Simulation summary

amorphous phase of In-Ga-Zn-O with 2:1:3 cation stoichiometry, Zn atom (bonded to 4 O at 1.93 to 2.05 Å), pristine structure from quench run 2 by r2SCAN (remark: such values missed their lab check; a learned potential made the glass) → zinc-67 quadrupolar coupling C_Q 9.4 MHz, quadrupolar asymmetry parameter ηQ 0.76